Calculated properties

[HSE06] monoclinic In5Te6 (C2/m): computed energy band gap = 0.00 eV
[r2SCAN] tetragonal Ba2CoF6 (I4/mmm): a-axis lattice constant = 4.113 Å, unit cell dimension c = 15.90 Å, mass per unit volume = 5.527 g/cm3, mean nearest-neighbour distance = 2.259 Å
[MACE-MPA-0 (machine-learned potential)] tetragonal LaAlO (P4/nmm) (remark: without LO-TO splitting): highest Γ-point phonon frequency = 420 cm^-1
[HSE06] cubic NbCo4Pt (F-43m), (001)-plane biaxial strain: +3%, cell clamped out of plane: computed energy band gap = 0.00 eV
[r2SCAN] tetragonal Zr4Pd5In (P4/mmm): formation energy per atom = -0.61 eV/atom
[BEEF-vdW] rhombohedral Sn3Ge2SiN8 (R3m): harmonic mean of the directional hole effective masses = 0.689 mₑ
[r2SCAN+D3(BJ)] tetragonal SiSSe (I-4m2): cell volume per atom = 22.9 Å3/atom
[PBEsol] cubic NbGa12 (Im-3): mass per unit volume = 6.942 g/cm3, mean nearest-neighbour distance = 2.779 Å, a-axis lattice constant = 7.633 Å, mean bond length between the Nb site and its 12 nearest neighbours = 2.788 Å